Calculated properties

1. Na$_{2}$TlPO$_{4}$ [I-42m]: DFT-HSE06 computed electronic band gap 4.77 eV
2. Ag$_{3}$AsSe$_{4}$ [P-43m], under biaxial strain of -1.6% in the (111) plane: HISS (remark: doubtful) computed electronic band gap 0.77 eV